According to r2SCAN+rVV10, Ba4In2Se2S5 [P4/mbm] (at 300 K) has a lattice thermal conductivity of 1.4 W m⁻¹ K⁻¹, a lattice thermal conductivity κl in the absence of isotopic disorder of 1.4 W m⁻¹ K⁻¹, a lattice thermal conductivity including grain-boundary scattering (100 nm grains) of 1.1 W m⁻¹ K⁻¹, a thermal diffusivity due to phonons of 1.0 mm²/s, a heat capacity at constant volume (Cv) of 1.38 MJ/(m³ K) and an anharmonic phonon line width in % of frequency (heat-capacity-weighted average) of 2.2.

According to r2SCAN+rVV10 and r2SCAN, Sr2MgBiSb [Cmc21] has a dimensionless Fröhlich coupling strength for electrons of 0.731, an e⁻ polaron binding energy of 14 meV, a polaron mass for electrons of 0.35 mₑ, a valence-band Fröhlich constant of 0.816, a stabilisation energy of the hole polaron of 16 meV and a polaron effective mass mp* (holes) of 0.46 mₑ.